DFT results

With r²SCAN+rVV10, we obtain for amorphous Si24.8Mg19.5O29N26.7 (remark: a learned potential made the glass; this method failed its lab check; its conductivities tend to be low) a thermal conductivity at room temperature from Allen-Feldman theory of 1.22 W m-1 K-1 and a thermal diffusivity coefficient at room temperature of 0.543 mm²/s.
Calculations on amorphous Sn25.5Ga5.9In3.5O65.1 with r²SCAN+rVV10 (remark: a learned potential made the glass; this method failed its lab check; its conductivities tend to be low) yield a thermal conductivity at room temperature from Allen-Feldman theory of 0.786 W m-1 K-1 and a thermal diffusivity coefficient at room temperature of 0.323 mm²/s.
Calculations on amorphous Zr24.3Hf6.3Si2.7O66.7 with r²SCAN+rVV10 (remark: a learned potential made the glass; this method failed its lab check; its conductivities tend to be low) yield a thermal conductivity at room temperature from Allen-Feldman theory of 0.953 W m-1 K-1 and a thermal diffusivity coefficient at room temperature of 0.383 mm²/s.
With r²SCAN+rVV10, we obtain for amorphous IZO (Zn:In = 80:20) (remark: a learned potential made the glass; this method failed its lab check; its conductivities tend to be low) a thermal conductivity at room temperature from Allen-Feldman theory of 0.789 W m-1 K-1 and a thermal diffusivity coefficient at room temperature of 0.293 mm²/s.
With r²SCAN+rVV10, we obtain for amorphous germanium-selenium-sulfur (26 at.% Ge, 57 at.% Se and 17 at.% S) (remark: a learned potential made the glass; this method failed its lab check; its conductivities tend to be low) a thermal conductivity at room temperature from Allen-Feldman theory of 0.143 W m-1 K-1 and a thermal diffusivity coefficient at room temperature of 0.111 mm²/s.
Calculations on amorphous germanium-arsenic-sulfur (37 at.% Ge, 30 at.% As and 33 at.% S) with r²SCAN+rVV10 (remark: a learned potential made the glass; this method failed its lab check; its conductivities tend to be low) yield a thermal conductivity at room temperature from Allen-Feldman theory of 0.230 W m-1 K-1 and a thermal diffusivity coefficient at room temperature of 0.145 mm²/s.
Calculations on amorphous Zr29.7Ti3.7O66.7 with r²SCAN+rVV10 (remark: a learned potential made the glass; this method failed its lab check; its conductivities tend to be low) yield a thermal conductivity at room temperature from Allen-Feldman theory of 1.07 W m-1 K-1 and a thermal diffusivity coefficient at room temperature of 0.418 mm²/s.
Calculations on amorphous Sn23In8.8Ga3.5O64.6 with r²SCAN+rVV10 (remark: a learned potential made the glass; this method failed its lab check; its conductivities tend to be low) yield a thermal conductivity at room temperature from Allen-Feldman theory of 0.818 W m-1 K-1 and a thermal diffusivity coefficient at room temperature of 0.329 mm²/s.
Calculations on amorphous Zn22.7Ga16.6Si4.4O56.3 with r²SCAN+rVV10 (remark: a learned potential made the glass; this method failed its lab check; its conductivities tend to be low) yield a thermal conductivity at room temperature from Allen-Feldman theory of 0.748 W m-1 K-1 and a thermal diffusivity coefficient at room temperature of 0.290 mm²/s.
Calculations on amorphous La24.8Hf9.2Ta3O63 with r²SCAN+rVV10 (remark: a learned potential made the glass; this method failed its lab check; its conductivities tend to be low) yield a thermal conductivity at room temperature from Allen-Feldman theory of 0.750 W m-1 K-1 and a thermal diffusivity coefficient at room temperature of 0.337 mm²/s.
Calculations on amorphous In23Hf11.2Sn3O62.8 with r²SCAN+rVV10 (remark: a learned potential made the glass; this method failed its lab check; its conductivities tend to be low) yield a thermal conductivity at room temperature from Allen-Feldman theory of 0.826 W m-1 K-1 and a thermal diffusivity coefficient at room temperature of 0.333 mm²/s.
With r²SCAN+rVV10, we obtain for amorphous Sn23.9Al6.3In4.9O64.8 (remark: a learned potential made the glass; this method failed its lab check; its conductivities tend to be low) a thermal conductivity at room temperature from Allen-Feldman theory of 0.805 W m-1 K-1 and a thermal diffusivity coefficient at room temperature of 0.326 mm²/s.
Calculations on amorphous Hf21.6Mg15.2Sr3.2O56.3N3.6 with r²SCAN+rVV10 (remark: a learned potential made the glass; this method failed its lab check; its conductivities tend to be low) yield a thermal conductivity at room temperature from Allen-Feldman theory of 0.817 W m-1 K-1 and a thermal diffusivity coefficient at room temperature of 0.325 mm²/s.
Calculations on amorphous Si61Y39 oxynitride with 17% N with r²SCAN+rVV10 (remark: a learned potential made the glass; this method failed its lab check; its conductivities tend to be low) yield a thermal conductivity at room temperature from Allen-Feldman theory of 0.771 W m-1 K-1 and a thermal diffusivity coefficient at room temperature of 0.369 mm²/s.
Calculations on amorphous Si20Sr11.8Zr7.4O49.3N11.6 with r²SCAN+rVV10 (remark: a learned potential made the glass; this method failed its lab check; its conductivities tend to be low) yield a thermal conductivity at room temperature from Allen-Feldman theory of 0.653 W m-1 K-1 and a thermal diffusivity coefficient at room temperature of 0.330 mm²/s.
With r²SCAN+rVV10, we obtain for amorphous Si66Na34 oxide (remark: a learned potential made the glass; this method failed its lab check; its conductivities tend to be low) a thermal conductivity at room temperature from Allen-Feldman theory of 0.809 W m-1 K-1 and a thermal diffusivity coefficient at room temperature of 0.430 mm²/s.
With r²SCAN+rVV10, we obtain for amorphous germanium-arsenic-tellurium-selenium (21 at.% Ge, 28 at.% As, 29 at.% Te and 22 at.% Se) (remark: a learned potential made the glass; this method failed its lab check; its conductivities tend to be low) a thermal conductivity at room temperature from Allen-Feldman theory of 0.138 W m-1 K-1 and a thermal diffusivity coefficient at room temperature of 0.107 mm²/s.
Calculations on amorphous germanium-arsenic-tellurium-selenium (44 at.% Ge, 8 at.% As, 17 at.% Te and 31 at.% Se) with r²SCAN+rVV10 (remark: a learned potential made the glass; this method failed its lab check; its conductivities tend to be low) yield a thermal conductivity at room temperature from Allen-Feldman theory of 0.182 W m-1 K-1 and a thermal diffusivity coefficient at room temperature of 0.128 mm²/s.
Calculations on amorphous BC:H (10 at.% B, 45 at.% C and 45 at.% H, 2.194 g/cc) with r²SCAN+rVV10 (remark: a learned potential made the glass; the glass is under strong stress; this method failed its lab check; its conductivities tend to be low) yield a thermal conductivity at room temperature from Allen-Feldman theory of 1.35 W m-1 K-1 and a thermal diffusivity coefficient at room temperature of 0.630 mm²/s.
With r²SCAN+rVV10, we obtain for amorphous germanium-tellurium-selenium (5 at.% Ge, 81 at.% Te and 14 at.% Se) (remark: a learned potential made the glass; this method failed its lab check; its conductivities tend to be low) a thermal conductivity at room temperature from Allen-Feldman theory of 0.139 W m-1 K-1 and a thermal diffusivity coefficient at room temperature of 0.122 mm²/s.
With r²SCAN+rVV10, we obtain for amorphous Al13.7Hf12.3Ta8.2O65.8 (remark: a learned potential made the glass; this method failed its lab check; its conductivities tend to be low) a thermal conductivity at room temperature from Allen-Feldman theory of 0.831 W m-1 K-1 and a thermal diffusivity coefficient at room temperature of 0.338 mm²/s.
With r²SCAN+rVV10, we obtain for amorphous Si52B25Zr23 oxide (remark: a learned potential made the glass; this method failed its lab check; its conductivities tend to be low) a thermal conductivity at room temperature from Allen-Feldman theory of 0.695 W m-1 K-1 and a thermal diffusivity coefficient at room temperature of 0.375 mm²/s.
Calculations on amorphous Hf61Ta39 oxide with r²SCAN+rVV10 (remark: a learned potential made the glass; this method failed its lab check; its conductivities tend to be low) yield a thermal conductivity at room temperature from Allen-Feldman theory of 0.787 W m-1 K-1 and a thermal diffusivity coefficient at room temperature of 0.320 mm²/s.
Calculations on amorphous indium-selenium-sulfur (8 at.% In, 61 at.% Se and 31 at.% S) with r²SCAN+rVV10 (remark: a learned potential made the glass; this method failed its lab check; its conductivities tend to be low) yield a thermal conductivity at room temperature from Allen-Feldman theory of 0.131 W m-1 K-1 and a thermal diffusivity coefficient at room temperature of 0.0999 mm²/s.